First-principles data

trigonal Pd₃Cu₂Ag (P3̄m1, trigonal) | HISS | calculated energy gap 0.00 eV
SrCaRu4P4 (Cmmm) | DFT (LDA) | D(E) averaged from about 0.4 eV below to about 0.4 eV above EF 0.310 states/eV per atom | G_VRH 82.94 GPa | Young's modulus (Voigt–Reuss–Hill average) 198.3 GPa | Γ-point frequency of the computational cell's topmost phonon branch 422.2 cm-1 | ν_VRH 0.196 | polycrystalline longitudinal sound velocity 5.688 km/s
RhAsSe (Pmn21) | DFT-r2SCAN | unit-cell edge length a 3.749 Å | cell length b 4.899 Å | lattice parameter c 5.975 Å | density 7.772 g cm⁻³ | ⟨dNN⟩ 2.444 Å | avg. distance from Se to its 4 NNs 2.502 Å [measured: RhAsSe (pyrite type, Pa-3): density = 8.16 g/cm³ (298 K, X-ray density)]
trigonal IrPt₅Ni₃ (P31m, trigonal) | DFT (LDA) (remark: doubtful: it includes the strain energy of another functional's geometry) | formation energy 0.05 eV/atom